formula & system & method & remark & quadrupole coupling C_Q of ⁶⁷Zn [MHz] & field-gradient asymmetry η \\
\hline
underdense amorphous InGaZnO4 of density 5.24 g/cm³ & Zn atom (bonded to 4 O; 3.73 Å from the defect) at interstitial H (charge -1; as a hydroxyl; nearest metals Ga at 2.5 Å, In at 2.6 Å, Zn at 2.8 Å, In at 3.0 Å and In at 3.1 Å) & r2SCAN meta-GGA & such values missed their lab check; a learned potential made the glass; metals trap two of the electrons, and in HSE06 such forms are almost never as stable as charge +1 & 20.3 & 0.83 \\